Calculated properties

PBE run on Zr2Ti2GaAl3 in P2/m finished: formation enthalpy = -0.4 eV per atom
LAK run on Pb3Sn2Se4S in Cm (remark: doubtful: it includes the strain energy of another functional's geometry) finished: formation enthalpy = -0.5 eV per atom
r²SCAN run on Cd3ZnSe4 in Pc finished: formation enthalpy = -0.8 eV per atom
PBEsol run on ferroelectric orthorhombic zirconium(IV) oxide finished: formation enthalpy = -3.6 eV per atom [experiment: ZrO2 (phase not stated): formation enthalpy = -1097 kJ/mol (298 K)]